Computed values

Hf substituting for one Zr atom at a depth of 4.3 Å in Si-terminated ZrSi2(021), b > a > c by BEEF-vdW on rescaled rev-vdW-DF2 geometries (remark: the same calculation in rev-vdW-DF2 missed its lab check on pure metals) → substitution energy (Hf taken from solid Hf, Zr returned to solid Zr) 0.27 eV, segregation energy (from the like site 4.6 Å deep, negative if this site is favored) 0.01 eV
Rh substituting for one Al atom at a depth of 5.3 Å in Al-terminated Al3Ta(110) by BEEF-vdW on rescaled rev-vdW-DF2 geometries (remark: the same calculation in rev-vdW-DF2 missed its lab check on pure metals) → substitution energy (Rh taken from solid Rh, Al returned to solid Al) -0.18 eV
C in place of one Al atom 2.9 Å below the Al-terminated NiAl(100) surface by BEEF-vdW on rescaled rev-vdW-DF2 geometries (remark: the same calculation in rev-vdW-DF2 missed its lab check on pure metals; the clean slab may be magnetic; metastable, as a structure with a displaced host atom lies lower) → substitution energy (C taken from gaseous CH4 minus 2 H2, Al returned to solid Al) 5.11 eV
substitutional Pd impurity at a lattice site 3.6 Å beneath the (100) surface of Cu by r²SCAN+rVV10 on rescaled rev-vdW-DF2 geometries (remark: the same calculation in rev-vdW-DF2 missed its lab check on pure metals) → substitution energy (Pd taken from solid Pd, Cu returned to solid Cu) -0.37 eV, segregation energy (from the like site 5.4 Å deep, negative if this site is favored) 0.00 eV
Hf in place of one Si atom 4.6 Å below the Si/Ti-terminated C54-TiSi2(131) surface, axes a < b < c by rev-vdW-DF2 (remark: this method missed its lab check on pure metals) → substitution energy (Hf taken from solid Hf, Si returned to solid Si) 1.19 eV
substitutional Ni on the Si site 4.5 Å below the Mo/Si-terminated (110) surface of tetragonal MoSi2 by r²SCAN+rVV10 on rescaled rev-vdW-DF2 geometries (remark: the same calculation in rev-vdW-DF2 missed its lab check on pure metals) → substitution energy (Ni taken from ferromagnetic solid Ni, Si returned to solid Si) 1.97 eV
In substituted at the Ti position in non-crystalline Ru50Ti50, averaged over sites by r²SCAN (remark: not checked against measurements; a learned potential made the glass; only 1 site gave a value) → substitution energy (against bulk In and bulk Ti) 1.00 eV
Zn substituted at the Ta position in non-crystalline Ta50N32O18, averaged over sites by RPBE on r²SCAN geometries (remark: not checked against measurements; a learned potential made the glass) → substitution energy (against bulk Zn and bulk Ta) 1.04 eV
Ti in place of one Si atom 5.0 Å below the Si/Ti-terminated TiSi(210) surface, axes b < c < a by RPBE on rescaled rev-vdW-DF2 geometries (remark: the same calculation in rev-vdW-DF2 missed its lab check on pure metals) → substitution energy (Ti taken from solid Ti, Si returned to solid Si) 2.63 eV
Hf substituted at the Ru position in non-crystalline Ru46W28N26, averaged over sites by r²SCAN (remark: not checked against measurements; a learned potential made the glass; the glass settled further at some sites; only 2 sites gave a value) → substitution energy (against bulk Hf and bulk Ru) -1.77 eV
V substituted at the W position in non-crystalline W50Si20N30, averaged over sites by RPBE on r²SCAN geometries (remark: not checked against measurements; a learned potential made the glass) → substitution energy (against bulk V and bulk W) -1.08 eV
La substituted at the W position in non-crystalline Ta40W35Si25, averaged over sites by RPBE on r²SCAN geometries (remark: not checked against measurements; a learned potential made the glass; only 2 sites gave a value) → substitution energy (against bulk La and bulk W) 2.66 eV
Re substituted at the Ni position in non-crystalline Ni55W45, averaged over sites by RPBE on r²SCAN geometries (remark: not checked against measurements; a learned potential made the glass) → substitution energy (against bulk Re and bulk Ni) 0.29 eV
B on W's site in amorphous WSi2, mean over sites by RPBE on r²SCAN geometries (remark: not checked against measurements; a learned potential made the glass) → substitution energy (against bulk B and bulk W) 1.74 eV
V substituted at the Ni position in non-crystalline Ni50Ta50, averaged over sites by r²SCAN (remark: not checked against measurements; a learned potential made the glass; only 2 sites gave a value) → substitution energy (against bulk V and bulk Ni) 0.64 eV
Zr_Si in NiSi(111) (Ni/Si-terminated, site depth 0.3 Å), shortest axis b, longest axis c by RPBE on rescaled rev-vdW-DF2 geometries (remark: the same calculation in rev-vdW-DF2 missed its lab check on pure metals) → substitution energy (Zr taken from solid Zr, Si returned to solid Si) -0.46 eV, segregation energy (from the like site 4.9 Å deep, negative if this site is favored) -1.04 eV
Sc in place of one Si atom 0.4 Å below the Si-terminated TaSi2(10-12) surface by r²SCAN+rVV10 on rescaled rev-vdW-DF2 geometries (remark: the same calculation in rev-vdW-DF2 missed its lab check on pure metals) → substitution energy (Sc taken from solid Sc, Si returned to solid Si) 0.00 eV, segregation energy (from the like site 4.2 Å deep, negative if this site is favored) -1.40 eV
TiN(100) with one N at 4.3 Å depth replaced by Sc, scandium relaxes away from the ideal site by r²SCAN+rVV10 on rescaled rev-vdW-DF2 geometries (remark: the same calculation in rev-vdW-DF2 missed its lab check on pure metals) → substitution energy (Sc taken from solid Sc, N returned to gaseous NH3 minus 3/2 H2) 10.60 eV
hydrogen replacing one ruthenium atom in the topmost atomic plane of the aluminum/ruthenium-terminated (110) surface of RuAl, H against the vacancy wall, formation of the vacancy counted by BEEF-vdW on rescaled rev-vdW-DF2 geometries (remark: the same calculation in rev-vdW-DF2 missed its lab check on pure metals) → substitution energy (H taken from gaseous ½ H2, Ru returned to solid Ru) 0.15 eV, segregation energy (from the like site 4.2 Å deep, negative if this site is favored) -1.73 eV
Sc substituting for one Si atom at a depth of 1.4 Å in Si-terminated NiSi2(111) by RPBE on rescaled rev-vdW-DF2 geometries (remark: the same calculation in rev-vdW-DF2 missed its lab check on pure metals) → substitution energy (Sc taken from solid Sc, Si returned to solid Si) 0.19 eV, segregation energy (from the like site 4.6 Å deep, negative if this site is favored) 0.69 eV
substitutional Rh impurity at a lattice site 1.4 Å beneath the (100) surface of Mo by rev-vdW-DF2 (remark: this method missed its lab check on pure metals) → substitution energy (Rh taken from solid Rh, Mo returned to solid Mo) 0.49 eV, segregation energy (from the like site 4.6 Å deep, negative if this site is favored) 0.15 eV
S_Co in CoAl(110) (Al/Co-terminated, site depth 4.1 Å) by BEEF-vdW on rescaled rev-vdW-DF2 geometries (remark: the same calculation in rev-vdW-DF2 missed its lab check on pure metals) → substitution energy (S taken from gaseous H2S minus H2, Co returned to ferromagnetic solid Co) 2.96 eV
Sc in place of one Pt atom 2.3 Å below the Pt(111) surface by r²SCAN+rVV10 on rescaled rev-vdW-DF2 geometries (remark: the same calculation in rev-vdW-DF2 missed its lab check on pure metals) → substitution energy (Sc taken from solid Sc, Pt returned to solid Pt) -4.96 eV, segregation energy (from the like site 4.6 Å deep, negative if this site is favored) -0.41 eV
palladium substituted for one aluminum atom 5.5 Å beneath the aluminum-terminated (110) surface of gamma TiAl, indices given with respect to the four-atom unit cell by rev-vdW-DF2 (remark: this method missed its lab check on pure metals) → substitution energy (Pd taken from solid Pd, Al returned to solid Al) -0.35 eV
one iridium atom incorporated on the aluminum sublattice in the outermost plane of the aluminum-terminated (110) face of Al3Ti by RPBE on rescaled rev-vdW-DF2 geometries (remark: the same calculation in rev-vdW-DF2 missed its lab check on pure metals) → substitution energy (Ir taken from solid Ir, Al returned to solid Al) -0.25 eV, segregation energy (from the like site 5.4 Å deep, negative if this site is favored) 0.22 eV
ε-TaN(10-11), N-terminated, with one N at 4.8 Å depth replaced by Zn by r²SCAN+rVV10 on rescaled rev-vdW-DF2 geometries (remark: the same calculation in rev-vdW-DF2 missed its lab check on pure metals) → substitution energy (Zn taken from solid Zn, N returned to gaseous NH3 minus 3/2 H2) 7.73 eV
In_Ti in Ti5Si3(0001) (Si/Ti-terminated, site depth 3.8 Å) by RPBE on rescaled rev-vdW-DF2 geometries (remark: the same calculation in rev-vdW-DF2 missed its lab check on pure metals) → substitution energy (In taken from gaseous InH3 minus 3/2 H2, Ti returned to solid Ti) 0.92 eV
Rh-substituted Ru(10-10) (one host atom replaced in the top layer) by r²SCAN+rVV10 on rescaled rev-vdW-DF2 geometries (remark: the same calculation in rev-vdW-DF2 missed its lab check on pure metals) → substitution energy (Rh taken from solid Rh, Ru returned to solid Ru) -0.39 eV, segregation energy (from the like site 4.6 Å deep, negative if this site is favored) -0.33 eV
H in place of one Rh atom 5.2 Å below the Rh(110) surface, H sits at the side of the vacancy, whose formation is included by BEEF-vdW on rescaled rev-vdW-DF2 geometries (remark: the same calculation in rev-vdW-DF2 missed its lab check on pure metals) → substitution energy (H taken from gaseous ½ H2, Rh returned to solid Rh) 1.67 eV
Ge substituted at the Ru position in non-crystalline Ru46W28N26, averaged over sites by r²SCAN (remark: not checked against measurements; a learned potential made the glass; only 2 sites gave a value) → substitution energy (against bulk Ge and bulk Ru) -0.06 eV
Pd substituted at the W position in non-crystalline W2C, averaged over sites by PBEsol on r²SCAN geometries (remark: not checked against measurements; a learned potential made the glass) → substitution energy (against bulk Pd and bulk W) 0.52 eV
H in place of one Pd atom 4.5 Å below the Pd(111) surface, H sits at the side of the vacancy, whose formation is included by BEEF-vdW on rescaled rev-vdW-DF2 geometries (remark: the same calculation in rev-vdW-DF2 missed its lab check on pure metals) → substitution energy (H taken from gaseous ½ H2, Pd returned to solid Pd) 1.04 eV